Q: What does r2SCAN give for lanthanum iridium carbide (LaIrC2) (space group Cc) (remark: metallic, and in good metals electrons carry most of the heat)?
A: The bulk over shear modulus is 2.63, the longitudinal sound speed is 5.14 km/s, the transverse sound speed is 2.58 km/s, the mean sound speed is 2.89 km/s, the Debye temperature is 348 K and the minimum lattice thermal conductivity is 0.93 W/(m K).

Task: estimate the r²SCAN+U result for chromium niobium oxide (CrNbO4) (space group P2/c).
Answer: electron mass (at 15° from c) 1.1 m_e, electron mass (along b) 1.8 m_e and electron mass (at 15° from the normal to the bc plane) 2.9 m_e

Q: What does r²SCAN+rVV10 shifted to the HSE06 gap give for C14H16CuN8O10 (space group P-1)?
A: The refractive index at 589 nm (at 24° from b) is 1.52, the refractive index at 589 nm (at 41° from a) is 1.77 and the refractive index at 589 nm (at 36° from c) is 1.80.

Q: What does r2SCAN give for potassium copper phosphide (K3Cu3P2) (space group R-3m)?
A: The energy above hull is 0.0 meV/atom, the cohesive energy is 3.04 eV/atom and the density is 3.32 g/cm³.